Calculated properties

| compound | space group | system | theory | result |
|---|---|---|---|---|
| Ti2Rh9Cu | P4/mmm | neutral Rh vacancy (site 1 of 4), 48-atom cell | HSE06 hybrid DFT | N(E) within ~0.4 eV of E_F 0.587 states/eV per atom |
| Ti4AlGeC2 | P-6m2 | arsenic dopant on a germanium site, 1 in 4 | r2SCAN meta-GGA | a-axis length 3.079 Å; c-axis lattice parameter 13.24 Å; average bond length at the dopant site (12 nearest neighbors) 2.900 Å; ΔV/V (per-atom volumes) -0.064 % |